DFT (r2SCAN) predicts that a Si–Y defect pair (Si<sub>La</sub>–Y<sub>La</sub>) in hexagonal La<sub>2</sub>O<sub>3</sub> (charge +1, C1 but nearly Cs symmetry, atom: the defect's Si, with 4 O as neighbours) has a maximum eigenvalue of the atom's 3×3 on-site Hessian block (all other atoms frozen) of 44.3 eV/Å², a middle eigenvalue of the on-site force-constant matrix with all other atoms held fixed of 40.7 eV/Å² and a lowest eigenvalue of the single-atom Hessian (all other atoms frozen) of 34.5 eV/Å².
DD-r2SCAN + one-dimensional multiphonon theory with HSE06 coupling predicts that C on Si's site next to interstitial Na in diamond cubic Si (Fd-3m) (net spin 0 μB at charge +1 and 1 μB at charge 0) (remark: a lower electronic state was found; one charge is never the lowest (negative U); the pair isn't bound at some charges; one vibration describes it poorly; from an extrapolated curve; other routes probably dominate; such values missed their lab check badly, and real capture can be far faster) has an electron trapping cross-section at room temperature, direct multiphonon mechanism, trap charge +1 before capture of 7.7e-17 cm².